Within r2SCAN meta-GGA, trigonal MgCd3STe3 (P3m1) is found to have a volume of 32.1 Å3/atom.
An In substitutional on Ge (InGe) in tetragonal Mg2Co2Ge (P4/mbm) (12.5% In substitution) was studied in BEEF-vdW, where its near-Fermi-level density of states (DOS, window half-width ≈ 0.4 eV) equals 0.665 states/eV per atom, its spin polarization near the Fermi level equals 0.13 %, its total spin magnetic moment of the cell equals 4.737 μ_B and its highest spin moment of any atom equals 0.433 μ_B.